Calculated properties

formula; space group; method; result
La2Co2P2N; C2/m, monoclinic; r2SCAN meta-GGA; "magnitude of the N quadrupole coupling constant 1.01 MHz; highest NQR transition frequency for N 0.827 MHz"
Ca2NbO3N; Cmc2_1, orthorhombic; r2SCAN meta-GGA; "magnitude of the Nb quadrupole coupling constant 58.4 MHz; highest NQR transition frequency for Nb 9.72 MHz; nitrogen electric field gradient (Vzz) -1.12 ×10²¹ V/m²; EFG asymmetry parameter η at the N site 0.19; magnitude of the N quadrupole coupling constant 0.555 MHz; highest NQR transition frequency for N 0.443 MHz"
ScMnNiGe2; I-4m2; r2SCAN meta-GGA; "magnitude of the Mn quadrupole coupling constant 4.01 MHz; highest NQR transition frequency for Mn 1.11 MHz; nickel electric field gradient (Vzz) 2.25 ×10²¹ V/m²; EFG asymmetry parameter η at the Ni site 0.47; magnitude of the Ni quadrupole coupling constant 8.80 MHz; highest NQR transition frequency for Ni 4.55 MHz"
NiCu4Ga; C2/m, monoclinic; r2SCAN meta-GGA; "magnitude of the Ga quadrupole coupling constant 14.0 MHz; highest NQR transition frequency for Ga 7.03 MHz"
VFe4Co; P4/mmm, tetragonal; r2SCAN meta-GGA; "magnitude of the Co quadrupole coupling constant 8.74 MHz; highest NQR transition frequency for Co 1.87 MHz"
GaSbS3; P2_1/c, monoclinic; r²SCAN+rVV10; "magnitude of the Sb quadrupole coupling constant 321 MHz; highest NQR transition frequency for Sb 92.7 MHz"
C10H12IN3O6S; P2_1/m, monoclinic; r²SCAN+rVV10; "magnitude of the I quadrupole coupling constant 1883 MHz; highest NQR transition frequency for I 563 MHz"
SrIrZn2; Cmcm, orthorhombic; r2SCAN meta-GGA; "magnitude of the Zn quadrupole coupling constant 20.4 MHz; highest NQR transition frequency for Zn 6.09 MHz"
C12H16GaNO5W; P-1, triclinic; r²SCAN+rVV10; "magnitude of the Ga quadrupole coupling constant 74.2 MHz; highest NQR transition frequency for Ga 40.1 MHz; tungsten electric field gradient (Vzz) 16.3 ×10²¹ V/m²; EFG asymmetry parameter η at the W site 0.22"
NaSrB5O9; P2_1/c, monoclinic; r2SCAN meta-GGA; "magnitude of the Sr quadrupole coupling constant 46.0 MHz; highest NQR transition frequency for Sr 7.63 MHz"
LiBaCrF6; P2_1/c, monoclinic; r²SCAN+U; "magnitude of the Ba quadrupole coupling constant 50.6 MHz; highest NQR transition frequency for Ba 28.1 MHz; chromium electric field gradient (Vzz) -1.30 ×10²¹ V/m²; EFG asymmetry parameter η at the Cr site 0.79; magnitude of the Cr quadrupole coupling constant 4.71 MHz; highest NQR transition frequency for Cr 2.59 MHz"
Zr2GaSb3; P-4m2, tetragonal; r2SCAN meta-GGA; "magnitude of the Ga quadrupole coupling constant 45.0 MHz; highest NQR transition frequency for Ga 22.5 MHz"
Sc2CoInC; P4/mmm, tetragonal; r2SCAN meta-GGA; "magnitude of the Co quadrupole coupling constant 96.9 MHz; highest NQR transition frequency for Co 20.8 MHz; indium electric field gradient (Vzz) -5.73 ×10²¹ V/m²; EFG asymmetry parameter η at the In site 0.87; magnitude of the In quadrupole coupling constant 107 MHz; highest NQR transition frequency for In 16.7 MHz"
Sn2O(CN2); Pccn, orthorhombic; r2SCAN meta-GGA; "magnitude of the O quadrupole coupling constant 1.25 MHz; highest NQR transition frequency for O 0.336 MHz; nitrogen electric field gradient (Vzz) -2.80 ×10²¹ V/m²; EFG asymmetry parameter η at the N site 0.39; magnitude of the N quadrupole coupling constant 1.38 MHz; highest NQR transition frequency for N 1.17 MHz"
Rb3Sc2CrTe6; C2/m, monoclinic; r²SCAN+rVV10; "magnitude of the Cr quadrupole coupling constant 0.899 MHz; highest NQR transition frequency for Cr 0.509 MHz"
RbK2PaI8; P2/m; r²SCAN+rVV10; "magnitude of the K quadrupole coupling constant 1.93 MHz; highest NQR transition frequency for K 0.972 MHz"